Computed values

Compound	Symmetry	Case	Functional	Remark	Highest optical phonon frequency at Γ [cm^-1]
LaPtGe2Sn	I4mm	-	rev-vdW-DF2	without LO-TO splitting	217
Y3In	P4/mmm	-	PET-OMat-S (machine-learned potential)	without LO-TO splitting	142
In2Al2PAs3	P-4m2	+1% biaxial strain in the (110) plane	PET-MAD-S 1.6+D3(BJ) (machine-learned potential)	without LO-TO splitting	381
ZrAl3-type Pd3In	I4/mmm	+2% biaxial strain in the (100) plane	PET-MAD-S 1.6 (machine-learned potential)	without LO-TO splitting	188
HfIr2B2	I4/mmm	on the lattice of HfCo2B2	MACE-MPA-0 (machine-learned potential)	without LO-TO splitting	1032
RuCuZnSn	F-43m	-	PBEsol	doubtful: differences from other cells or methods may come from unequal k-meshes, smearings or other settings; without LO-TO splitting	195
Mg2Pd3Sb	P-3m1	(0001) in-plane biaxial strain of +2.4%	r2SCAN	without LO-TO splitting	261
YAuInGa4	P4/mmm	-	PBEsol	without LO-TO splitting	196
InSnF5	Immm	-	r2SCAN	without LO-TO splitting	576
Cs3Ag3Sb2	R-3m	-	PET-OMAD-S (machine-learned potential)	without LO-TO splitting	197
LaNi4Ag	F-43m	-	PBEsol	without LO-TO splitting	279
RbYS2	P63/mmc	+2.25% biaxial strain in (10-10), no Poisson relaxation	PET-OMat-S (machine-learned potential)	without LO-TO splitting	290
AuSCl	P-1	-	rVV10	without LO-TO splitting	406
Ni2PdSi2	P4/mbm	-	PBEsol	without LO-TO splitting	423
TaVNi6	Cmmm	-	HSE06	without LO-TO splitting	287
BaCu3O4	Cmmm	-	r2SCAN	without LO-TO splitting	593
Fe2Co	I4/mmm	at 4 GPa	MACE-MPA-0 (machine-learned potential)	without LO-TO splitting	283
MgY2Ni2	Immm	under 1.5 GPa	PET-OMat-S (machine-learned potential)	without LO-TO splitting	280
In4P3Bi	P-43m	lattice fixed to that of In4As3Bi	PBEsol+D3	without LO-TO splitting	266
CaMg2Sb2O8	P-3	-	MACE-MPA-0 (machine-learned potential)	without LO-TO splitting	897
SrGaTlS4	P4/nbm	-	PBEsol	without LO-TO splitting	348
Ba2TeI2	R-3m	-	optB88-vdW	without LO-TO splitting	119
Ba2Cd2Au4LiZn	C222	-	PET-MAD-S 1.6 (machine-learned potential)	without LO-TO splitting	256
Rb6OTe2	Fm-3m	-	r2SCAN	without LO-TO splitting	294
Sr2CN2F2	P-3m1	uniaxial strain ∥ [1-100]: +1%, transverse dimensions constant	PBEsol	without LO-TO splitting	2094
ScAgSn2	P4/mmm	-	PBEsol	without LO-TO splitting	223
VIrCo	P63/mmc	(0001) in-plane biaxial strain of +0.75%	MACE-MPA-0 (machine-learned potential)	without LO-TO splitting	210
Ag5Cu	Pmmm	-	LDA	without LO-TO splitting	210
ordered PdIn0.5Ga0.5	Fm-3m	-	PBEsol	without LO-TO splitting	166
Ag3TiF7	R3m	-1% uniaxial strain along [11-20]	PBEsol	without LO-TO splitting	538
SrAu5	P6/mmm	on the lattice of SrPt5	r2SCAN	without LO-TO splitting	230
LiScSn2O6	R3	uniaxial [0001] strain of +2.4%	PBEsol	without LO-TO splitting	661